DFT results

| formula | space group | functional | remark | energy relative to the composition-weighted average of GaSb and GaP in their F$\bar{4}$3m forms [meV/atom] |
|---|---|---|---|---|
| ordered GaSb$_{0.5}$P$_{0.5}$ | P$\bar{4}$m2, No. 115 | r²SCAN | doubtful: it includes the strain energy of another functional's geometry | 79.91 |